PdTeSe (P213)
functional: DFT-PBEsol
E<sub>f</sub>: -0.32 eV atom⁻¹

rutile-type ZrO<sub>2</sub> (100) (P4<sub>2</sub>/mnm, No. 136), t<sub>film</sub> = 9.7 Å
functional: DFT (LDA)
remark: doubtful: it includes the strain energy of another functional's geometry
E<sub>surf</sub>: 1.41 J m⁻²
lab value: ZrO2 (amorphous): mean surface energy = 0.7 J/m² (surface enthalpy, derived from calorimetric data)